First-principles data

GGA-PBE predicts that cubic perovskite calcium hafnate (Pm-3m, No. 221) (under an applied pressure of 6 GPa) has an electron effective mass of 0.51 m0.
GGA-PBE gives barium lead zirconium oxide (BaPbZr2O6) (Pmm2, No. 25) (under +6.75% shear between [001] and [100]) a strain energy of 11.54 meV per atom and a shearing stress (τ) of 3.811 GPa.
In the lab, unstrained CuZr (amorphous) shows a density of 7.3 g/cm³ (metallic glass). GGA-PBE predicts that CuZr (Cm) (+1.5% biaxial strain in the (010) plane) has a lattice constant a of 6.638 Å, a cell parameter along the b axis of 8.154 Å, a c lattice constant of 5.440 Å, a calculated density of 7.199 g/cm3, an avg. NN distance r_NN of 2.646 Å and a shortest Cu–X distance (X in the first shell) of 2.551 Å.
GGA-PBEsol gives Ag2Pb (Fm-3m) (remark: without LO-TO splitting) an ω_max(Γ) of 125 cm⁻¹.
r²SCAN predicts that Mg5Zn3S4Se4 (Cm) (on the lattice of Cd5Zn3S4Se4) has an avg. NN distance r_NN of 2.498 Å and an avg. NN distance at the Mg site (4 neighbors) of 2.550 Å.
rigid-ion Morse (force field) gives O6 Si2 Zr1 (C222, No. 21) (biaxially strained by +3.6% in the (001) plane) a strain energy of 11.65 meV per atom and an average in-plane stress (tensile positive) of 2.934 GPa.
r²SCAN gives a 2D sheet of iron tantalum selenide (FeTaSe4) a work function of 5.0 eV.
PBE+D3(BJ) gives Al1 C1 Ga1 O1 (P3m1, No. 156) (uniaxial [0001] strain of +3.6%) a volume of 12 Å³ per atom.
GGA-PBE gives platinum molybdenum telluride (PtMoTe4) (P-3m1, No. 164) (remark: doubtful) a DOS within ~0.2 eV of E_F of 0.516 states/eV per atom.
GGA-PBE predicts that ruthenium silicide (Ru5Si3) (Pbam, No. 55) has a DOS within ~0.4 eV of E_F of 0.705 states/eV per atom.
GGA-PBEsol predicts that hafnium zirconium titanium nitride (HfZrTiN3) (P-3m1, No. 164) (P-3m1-type order, 33% pairs of dissimilar atoms) has a DOS within ~0.4 eV of E_F of 0.335 states/eV per atom and a configurational energy (P3m1 ordering taken as zero) of 0.733 meV per atom.
PBE+D3(BJ) predicts that Bi1 Sb1 Se1 Te2 (Cm, No. 8) has a formation enthalpy of -0.2 eV atom⁻¹.